First-principles data

With LAK on r2SCAN geometries, we obtain for a Zn atom (neighbours O at 1.87, 1.99, 1.99 and 2.07 Å; nearest metal Ga at 2.93 Å; 2.57 Å from the defect) at interstitial H (charge 0; as H on metal; nearest metals Zn at 2.0 Å, Ga at 2.5 Å, Zn at 2.6 Å, Ga at 2.8 Å and Ga at 3.2 Å) in InGaZnO4 in the amorphous phase (remark: a learned potential made the glass; the structure isn't a minimum in HSE06; this form is never the stable one in HSE06) a local s spin magnetization inside the PAW sphere of -0.003 electrons, an on-site p spin magnetisation within the PAW radius of -0.003 electrons and a spin-up minus spin-down d occupation in the atom's PAW sphere of 0.002 electrons.